With PBEsol, we obtain for ScGaCu$_2$O$_4$ (P$\bar{3}$m1, No. 164) an atomic volume of 11.8 Å3/atom.

Calculations on a sheet of SnHf$_3$S$_8$ (cell parameters taken from SnPt$_3$S$_8$) with HSEsol yield a calculated VBM–CBM gap of 0.84 eV.